Computed values

Cs2RbTaS2Se2 in Cmm2 by HSE06 => formation energy -1.33 eV/atom
rhombohedral NiRuF6 in #148, cell parameters taken from FeNiF6 by r2SCAN => mean distance to the nearest neighbour 1.932 Å, mean distance from the Ru site to its 6 nearest neighbours 1.927 Å
monoclinic Sn4Ga3AlSe4 in #6 by r2SCAN+rVV10 => mean distance from the Se site to its 3 nearest neighbours 2.544 Å
La4SnAsTe2 in P2/m by PBEsol => bulk modulus 59 GPa
trigonal Hf6C in #162 by SOGGA => volume 19.4 Å³/atom
tetragonal Cu4Y2As5 in #139, ε_[110] = +1.6%, uniaxial by HSE06 => density of states within about 0.4 eV of the Fermi level 0.247 states/eV per atom, energy relative to the unstrained cell 1.760 meV/atom, uniaxial stress, positive in tension 1.861 GPa
tetragonal AlGaSb2 in #115, P-4m2 ordering, 22% unlike pairs by r2SCAN => volume 29.2 Å³/atom
trigonal HgCdBeSe3 in #156, +1% biaxial strain in (0001), no Poisson relaxation by MVS => hole mass (harmonic mean over directions) 0.375 m_e
monoclinic In8Rh4Ru2SrBa in #10 by PBEsol (remark: without LO-TO splitting) => highest zone-center phonon frequency 221 cm-1
orthorhombic C7Br9N in #43 by r2SCAN+D3(BJ) (remark: doubtful) => hole mass (harmonic mean over directions) 5.168 m_e
monoclinic CrPdSe4 in #10 by vdW-DF-cx => volume 20.0 Å³/atom
orthorhombic Ag2GeSSe2 in #36, (001) in-plane biaxial strain of -2.4% by HSE06 => lattice constant a 12.15 Å, lattice constant b 7.071 Å, lattice constant c 6.713 Å, density 5.507 g/cm³, mean distance to the nearest neighbour 2.376 Å, shortest distance from Ag to its first shell of neighbours 2.550 Å